Computed values

BeCeRbSe4 (space group #11) by hybrid DFT (HSE06) => calculated band gap 0.00 eV
I2PY2 (space group #164) by r2SCAN+rVV10 => calculated band gap 0.00 eV
Ag2BaO7Pa2 (space group #71) by hybrid DFT (HSE06) => calculated band gap 2.86 eV
FRbSe2U (space group #11) by hybrid DFT (HSE06) => calculated band gap 2.47 eV
Au2La2SiSn (space group #156) by DFT (r2SCAN) => calculated band gap 0.00 eV
La8MgN5 (space group #12) by hybrid DFT (HSE06) => calculated band gap 0.00 eV
AgPtSr4 (space group #123) by DFT (r2SCAN) => calculated band gap 0.00 eV
LiAgZrSe3 (space group P21/m) by hybrid DFT (HSE06) => calculated band gap 1.55 eV
BaCl4LiRb (space group #11) by hybrid DFT (HSE06) => calculated band gap 6.39 eV
two-layer pseudowollastonite (calcium metasilicate) by GW (G0W0@r2SCAN) => calculated band gap 7.94 eV
C6H2O2F4 (space group #14) by hybrid DFT (HSE06) => calculated band gap 4.27 eV
Ca2O6Pu (space group #58) by hybrid DFT (HSE06) => calculated band gap 2.43 eV
terbium thiophosphate (space group #142) by hybrid DFT (HSE06) (remark: 4f levels left out) => calculated band gap 3.22 eV
AuPd3Sn4Y2 (space group #115) by DFT (r2SCAN) => calculated band gap 0.00 eV
B6Fe5 (space group #65) by DFT (r2SCAN) => calculated band gap 0.00 eV
cesium bromodiiodide (space group #62) by hybrid DFT (HSE06) => calculated band gap 2.82 eV
NpH2Br8 (space group C2/m) by hybrid DFT (HSE06) => calculated band gap 1.66 eV
CaN2Nb (space group #166) by DFT (r2SCAN) => calculated band gap 0.00 eV
As2BaNiTi (space group #119) by hybrid DFT (HSE06) => calculated band gap 0.38 eV
PdSi2SrZn (space group #119) by DFT (r2SCAN) => calculated band gap 0.00 eV
calcium selenate (space group #141) by hybrid DFT (HSE06) => calculated band gap 5.84 eV
Hf3TaN2 (space group Cmcm) by hybrid DFT (HSE06) => calculated band gap 0.00 eV
Dy(H2PO2)3 (space group C2/m) by hybrid DFT (HSE06) (remark: 4f levels left out) => calculated band gap 6.73 eV
CaCoMnP2 (space group #119) by hybrid DFT (HSE06) => calculated band gap 0.00 eV